| crystal | system | method | remark | nuclear quadrupole coupling constant C_Q of ¹⁷O [MHz] |
|---|---|---|---|---|
| InGaZnO4 (amorphous, low density, 5.24 g/cm³) | O atom (bonded to 2 In, 1 Ga and 1 Zn; to 2 In and 1 Ga without the defect; 3.64 Å from the defect) at an O vacancy holding two H (charge +2; as one H on metal and a hydroxyl; the missing O was bonded to 2 Ga and 2 Zn; nearest metals Ga at 1.8 Å, Ga at 1.9 Å, Zn at 2.6 Å, Zn at 3.4 Å and Zn at 3.6 Å) | HSE06 on r2SCAN geometries | such values missed their lab check; a learned potential made the glass; includes a lasting rearrangement of the glass | -3.91 |